{"formula": "ordered Mg0.5Cd0.5S0.5Se0.5", "sg": "#156", "case": "antimony replacing magnesium, 1 in every 9 substituted", "xc": "PBEsol+D3(BJ)", "remark": "doubtful: the moment doesn't fit the electron count, so bands are partly filled on this k-mesh", "net spin magnetization integrated over the cell [μ_B]": 0.750, "largest atomic spin magnetic moment [μ_B]": 0.370}